Calculated properties

RuIrO4 (space group I41md), neutral H interstitial, 24-atom cell, from the pure elements; HSE06 (remark: doubtful: it includes the strain energy of another functional's geometry); defect formation energy -0.45 eV
Ni$_{4}$Al (space group I4/m, No. 87), (001)-oriented surface, slab thickness = 5.3 Å; HSE06; mean density of states in a window of roughly ±0.2 eV centred on E$_{F}$ 0.398 states/eV per atom
Sr$_{2}$PdAg (space group Fm-3m, No. 225), (110)-oriented surface, slab thickness = 13.2 Å; r²SCAN; average nearest-neighbour interatomic distance 3.143 angstrom; slab thickness between the outermost nuclei 11.05 angstrom; shortest nearest-neighbor distance 3.010 angstrom
Co3PtPd2, (100) film, about 11 Å thick (on the ordered crystal's own axes), with Ir for the outermost Pd; HSE06; calculated band gap 0.00 eV